At the transition-state theory on r2SCAN+rVV10 level, H2 adsorbed on a full inhibitor layer of butylphosphonic acid (bound by BuPO3H2 + OH* → PC4H10O3* + H2O; 3.4 per nm²) on a-MoO3 with 4.1 OH/nm² (Mo native oxide model) (surface cell area 1.46 nm², p = 10 Pa) (remark: this method missed its lab check on layers' densities and losses; one patch of a glass that a learned potential made; the reference surface relaxed to a lower form) shows a log10(equilibrium coverage) of the molecularly adsorbed species at 250 °C, as a fraction of sites and with reactions neglected of -7.7.
According to transition-state theory on r2SCAN+rVV10, (cyclopentadienyl)tris(dimethylamido)hafnium adsorbed on a full inhibitor layer of butyl(dimethylamino)dimethylsilane (bound by SiMe2(nBu)(NMe2) → SiC8H20N* + ½ H2; 1.9 per nm²), less one molecule per cell, on pristine Ru(0001) (surface cell area 1.57 nm², p = 10 Pa) (remark: not checked against measurements; with estimated vibrations) has a log10(equilibrium coverage) of the molecularly adsorbed species at 250 °C, as a fraction of sites and with reactions neglected of -0.2.